formula, theory, remark, result
amorphous Zn53Ga40In7 oxide, DFT (r2SCAN), a learned potential made the glass, static k value 13.5
amorphous Sb12Te58Se30, r²SCAN with HSE06's shift, a learned potential made the glass, refractive index at 1550 nm 4.466
amorphous Hf0.79La0.21O1.703N0.128, r²SCAN+rVV10, a learned potential made the glass, mass per unit volume 8.576 g/cm^3; elastic modulus 130 GPa; average cation coordination number 6.33; mean bond length 2.197 Å; ΔE_form -3.60 eV atom⁻¹
amorphous (Ta2O5)0.56(La2O3)0.44, r²SCAN with HSE06's shift, a learned potential made the glass, calculated optical band gap Eg from the Tauc plot 5.05 eV; refractive index at 633 nm 2.056
amorphous Nb53Ta47 oxide, r²SCAN+rVV10, a learned potential made the glass, mass per unit volume 5.575 g/cm^3; elastic modulus 72.5 GPa; average cation coordination number 5.56; mean bond length 1.955 Å; ΔE_form -2.91 eV atom⁻¹
amorphous In16Ge25Sb20Se39, r²SCAN with HSE06's shift, a learned potential made the glass, refractive index at 1550 nm 4.313
amorphous Hf92Te8 oxide, DFT (r2SCAN), a learned potential made the glass, static k value 18.8
amorphous Zn80Ga14Sn6 oxide, r²SCAN with HSE06's shift, a learned potential made the glass, refractive index at 633 nm 2.030
amorphous Zr50Ta31Ti9N10, DFT (r2SCAN), a learned potential made the glass, mass per unit volume 9.160 g/cm^3; ⟨CN⟩ 11.9; mean bond length 3.025 Å; ΔE_form -0.183 eV atom⁻¹
amorphous (SnO2)0.551(In2O3)0.254(Ga2O3)0.196, r²SCAN+rVV10, a learned potential made the glass, mass per unit volume 6.451 g/cm^3; elastic modulus 118 GPa; average cation coordination number 5.56; mean bond length 2.066 Å; ΔE_form -1.82 eV atom⁻¹
Fe65Si11B24 glass, DFT (r2SCAN), a learned potential made the glass, mass per unit volume 6.826 g/cm^3; ⟨CN⟩ 11.8; mean bond length 2.433 Å; ΔE_form -0.0362 eV atom⁻¹
amorphous Zr32Si17Te51 oxide, r²SCAN with HSE06's shift, a learned potential made the glass, calculated optical band gap Eg from the Tauc plot 3.73 eV; refractive index at 633 nm 2.023